Computed values

r²SCAN run on RuNi3La4Si4 in P-4m2 finished: mean Bader atomic volume of lanthanum = 25.5 Å³, mean Bader atomic volume of nickel = 13.7 Å³, mean Bader atomic volume of ruthenium = 18.9 Å³, mean Bader atomic volume of silicon = 21.0 Å³
r²SCAN run on PtIrY2Si4 in Amm2 finished: Y-4d N(EF) per eV per Y atom = 0.44, Ir-5d N(EF) per eV per Ir atom = 0.28, Pt-5d N(EF) per eV per Pt atom = 0.16, Si-3p N(EF) per eV per Si atom = 0.21
r²SCAN run on ZnIr2Sc4 in R-3m finished: reflectivity for light of wavelength 450 nm = 38 %, reflectivity for light of wavelength 550 nm = 42 %, reflectivity for light of wavelength 633 nm = 47 %, reflectivity for light of wavelength 650 nm = 47 %
r²SCAN run on Li6TeS2 in I4/mmm finished: volume = 17.7 Å³/atom
r²SCAN run on Au3AgLa6 in P21/m finished: electronic DOS at the Fermi energy = 0.83 per eV per atom
r²SCAN run on Li7Ge2 in Cmmm finished: E_f = -0.34 eV per atom
r²SCAN run on ordered Ni3Ga0.5Al0.5 in P4/mmm finished: modulus of rigidity = 96.3 GPa, Young's modulus (Y) = 250 GPa, Poisson's ratio = 0.30, volumetric mass density = 8.45 g/cm3, B = 203 GPa, universal elastic anisotropy index = 1.3
r²SCAN run on GaCuSr in P213 finished: 3d orbital population per Cu atom (occupied states) = 9.7, occupied Cu 3d band centre relative to EF = -3.33 eV, 4s orbital population per Ga atom (occupied states) = 1.5, occupied Ga 4s band centre relative to EF = -6.23 eV, 4p orbital population per Ga atom (occupied states) = 3.0, occupied Ga 4p band centre relative to EF = -1.99 eV
r²SCAN+rVV10 run on MoTa4S10 in Cm finished: DOS(EF) (with SOC) = 0.27 per eV per atom
r²SCAN run on NiCo4Ti5 in P4/mmm finished: E_f = -0.39 eV per atom
r²SCAN+rVV10 run on AuGe3Te4 in Amm2 finished: electronic DOS at the Fermi energy = 0.32 per eV per atom
r²SCAN run on LiSrLaF6 in P3 finished: Eg (r2SCAN, no SOC) = 7.29 eV
r²SCAN run on Sc4Ru2PdIn in R-3m finished: ε2 at 0.5 eV excluding the intraband (Drude) term = 121, ε2 at 0.75 eV excluding the intraband (Drude) term = 61, ε2 at 1 eV excluding the intraband (Drude) term = 38, ε2 at 1.25 eV excluding the intraband (Drude) term = 20, ε2 at 1.5 eV excluding the intraband (Drude) term = 14, ε2 at 2 eV excluding the intraband (Drude) term = 12
r²SCAN run on AlCuPtHf in F-43m finished: ε2 at 3 eV excluding the intraband (Drude) term = 15, ε2 at 5 eV excluding the intraband (Drude) term = 12
r²SCAN run on RuAgF7 in P21/c finished: E_above_hull = 0.0 meV atom⁻¹, energy of cohesion = 3.46 eV per atom, volumetric mass density = 4.40 g/cm3
r²SCAN run on Pt4La3Si4 in Immm finished: 5d orbital population per La atom (occupied states) = 2.1, occupied La 5d band centre relative to EF = -2.74 eV, 4f orbital population per La atom (occupied states) = 0.2, occupied La 4f band centre relative to EF = -2.12 eV, 5d orbital population per Pt atom (occupied states) = 8.9, occupied Pt 5d band centre relative to EF = -3.92 eV